When InCl(OH) → In(OH) + Cl (gas phase) is calculated with ωB97M-V//ωB97X-D3(BJ) (remark: not checked against measurements), the bond dissociation energy at 0 K is 2.01 eV.

We ran RPBE on the Σ15 (5-12)[11-2] symmetric tilt grain boundary in fcc Rh (remark: the same calculation in r2SCAN missed its lab check) and found that its grain boundary energy is 1.381 J/m².

We ran r2SCAN molecular dynamics on one impact of a neutral 25 eV Ar atom on free sheet of graphene (incident along the normal, on a line that passes 1.10 Å from C at the top and 1.11 Å from C at the top, slab at 0 K) (remark: not checked against measurements; one trajectory, not a mean) and found that its kinetic energy of the reflected Ar is 1.60 eV, its share of its energy that the reflected Ar keeps is 6.4 %, its exit angle of the reflected Ar (from the normal) is 11 degrees and its scattering angle of the reflected Ar (from its incident direction) is 169 degrees.

When gaseous BH2(NHtBu) (name: (tert-butylamino)borane) is calculated with binary-encounter-Bethe (BEB) theory on Hartree-Fock orbitals with an ωB97M-V threshold (remark: not checked against measurements), the total electron-impact ionization cross section at 10 eV is 0.0152 Å², the total electron-impact ionization cross section at 12 eV is 0.259 Å², the total electron-impact ionization cross section at 15 eV is 1.29 Å², the total electron-impact ionization cross section at 20 eV is 4.52 Å², the total electron-impact ionization cross section at 30 eV is 9.60 Å² and the total electron-impact ionization cross section at 50 eV is 13.9 Å².

We ran ωB97M-V//ωB97X-D3(BJ) on the gas-phase dissociation In(allyl)Me⁻ → In(allyl)⁻ + CH3 (remark: not checked against measurements; a structure keeps a stray imaginary mode) and found that its dissociation energy at 0 K is 2.31 eV.

When CH3CHNC(CH3)NC(CH2)CH3 on δ-Ni2Si(100), Ni-terminated, in the b < a < c axis setting is calculated with rev-vdW-DF2 (remark: this method missed its lab check on binding energies), the harmonic free energy of adsorption at 10 Pa (200 °C) is -1.42 eV, the harmonic free energy of adsorption at 10 Pa (300 °C) is -1.08 eV and the harmonic free energy of adsorption at 10 Pa (400 °C) is -0.73 eV.

We ran r2SCAN on r2SCAN+rVV10 geometries on a C atom (in C8H10O2Ru; bonded to 2 H, C and Ru; one of 2 alike) of the adsorbed product of the step Ru(dmbd)(CO)3 → Ru(dmbd)(CO)2* + CO (dmbd = 2,3-dimethylbutadiene) on β-Si3N4(0001) with 6.0 NH2 and 6.0 NH per nm² (coverage 0.67 per nm²) (remark: the product may have lower forms) and found that its Bader charge of C (ground state) is -0.12 e, its Bader charge of C (with the core hole, counting its charge) is -1.18 e, its adsorbate's gain of Bader electrons with the core hole (which overstates the charge transfer) is 0.11 and its range of the initial-state C 1s shifts over the like atoms (highest less lowest) is 0.15 eV.

When an O atom (neighbours Ga at 1.82 Å (which has 4 O), Ga at 2.06 Å (5 O), Zn at 2.06 Å (4 O), In at 2.25 Å (6 O)) in amorphous multicomponent oxide with In, Ga and Zn cations in a mole ratio of 2:2:1 (defect-free quenched configuration #7) is calculated with HSE06 ΔSCF on r2SCAN geometries (remark: not checked against measurements; a learned potential made the glass), the core-level O 1s binding-energy shift (relative to its element's mean in the defect-free film) is 0.34 eV.

We ran optB88-vdW//r2SCAN+rVV10 on the reaction AlMe3 → C3H8Al* + H* (by C-H scission; AlMe3 = trimethylaluminium) at a full inhibitor layer of bis(dimethylamino)dimethylsilane (bound by SiMe2(NMe2)2 → SiC6H17N2* + ½ H2; 1.9 per nm²) on bare Ru(0001) surface (1.57 nm² supercell) (remark: not checked against measurements; other bonds change too; the inhibitors move aside, over an unknown barrier) and found that its reaction energy (from the separated reactants to the adsorbed products) is -0.97 eV.

When an isolated Sb atom on suspended single-layer h-BN containing a hexavacancy whose 6 edge atoms are each passivated by one H is calculated with r2SCAN+rVV10 (remark: this method missed its lab check), the energy relative to the free atom (at the transition state for passing through) is 1.69 eV, the energy relative to bulk Sb (at the transition state for passing through) is 4.48 eV and the energy relative to an adatom on the pristine sheet (at the transition state for passing through) is 1.85 eV.

When the reaction Ru(chd)(CO)3 → Ru(CO)3* + chd* (Ru(chd)(CO)3 = tricarbonyl(1,3-cyclohexadiene)ruthenium) on bare Mo(110) surface (surface cell area 1.12 nm², p = 10 Pa) is calculated with transition-state theory on rev-vdW-DF2//r2SCAN+rVV10 (remark: this method missed its lab check on sticking probabilities; crowded by its periodic images; from a constrained structure, not a true saddle; with estimated vibrations), the log10 of the net rate per site in s⁻¹, ignoring competing reactions (150 °C) is 2.0, the log10 of the net rate per site in s⁻¹, ignoring competing reactions (250 °C) is 3.8, the log10 of the net rate per site in s⁻¹, ignoring competing reactions (350 °C) is 3.8 and the log10 of the net rate per site in s⁻¹, ignoring competing reactions (450 °C) is 3.5.

We ran r2SCAN on cubic cobalt disilicide (Fm-3m) (fluorite, sheared on the (001) plane in the [100] direction, all other stresses relaxed to zero) (remark: this method missed its lab check; in r2SCAN an instability sets in before the peak) and found that its ideal shear strength (first peak of the true stress) is 14.2 GPa and its ratio of the ideal strength to the shear modulus is 0.137.

When an O atom (neighbours In at 2.07 Å (which has 5 O), In at 2.09 Å (5 O), In at 2.24 Å (5 O); 3.09 Å from the defect) at an O vacancy holding two H (charge +1; as H2; the missing O was bonded to 2 In, 1 Ga and 1 Zn; nearest metals Zn at 2.3 Å, In at 2.3 Å, In at 2.5 Å, Ga at 2.5 Å and In at 3.3 Å) in amorphous multicomponent oxide with In, Ga and Zn cations in a mole ratio of 1:2:1 is calculated with LAK on r2SCAN geometries (remark: a learned potential made the glass; this form is never the stable one in HSE06), the net s spin on the atom (in its PAW sphere) is 0.002 electrons and the net p spin on the atom (in its PAW sphere) is 0.041 electrons.

We ran r2SCAN+rVV10//rev-vdW-DF2 on Si2H6 adsorbed on Mo/Si-terminated tetragonal MoSi2(110) (remark: the same calculation in rev-vdW-DF2 missed its lab check; an adsorbate has partly split) and found that its adsorption energy (negative if bound) is -2.31 eV and its formation energy (against SiH4(g) and H2(g)) is -2.19 eV.

We ran ωB97M-V//ωB97X-D3(BJ) on H atom loss from the rearranged gas-phase InH(OH)2⁺ ion to give In(OH)2⁺ (remark: not checked against measurements) and found that its dissociation energy at 0 K is 3.16 eV.

When AlMe adsorbed on hydroxylated α-Al2O3(0001), with 15.3 bridging OH per nm² (coverage 0.73 per nm², intact) is calculated with rev-vdW-DF2//r2SCAN+rVV10 (remark: not checked against measurements; at best metastable, as a reacted form is lower in r2SCAN+rVV10; a bond of the surface opens), the adsorption energy (negative if bound) is -0.89 eV.